According to ωB97M-V//ωB97X-D3(BJ), the gas-phase dissociation Ni(PH3)⁻ (in loosely held pieces) → Ni⁻ + PH3 (remark: not checked against measurements; unsure, as CCSD(T) disagrees; the double hybrid and the other functionals disagree) has a dissociation energy at 0 K of 0.16 eV. At the ωB97M-V//ωB97X-D3(BJ) level, the gas-phase dissociation NbF5(py)⁻ → NbF4(py)⁻ + F (py: pyridine) (remark: not checked against measurements) shows a dissociation energy at 0 K of 5.51 eV. According to ωB97M-V//ωB97X-D3(BJ), the gas-phase dissociation P(SiMe3)Cl2⁻ → PCl2 + SiMe3⁻ (remark: not checked against measurements) has a dissociation energy at 0 K of 3.26 eV. At the ωB97M-V//ωB97X-D3(BJ) level, the gas-phase dissociation InCl2(hfac)⁺ → InCl2 + hfac⁺ (rearranged) (hfac: hexafluoroacetylacetonato) (remark: not checked against measurements) shows a dissociation energy at 0 K of 3.96 eV.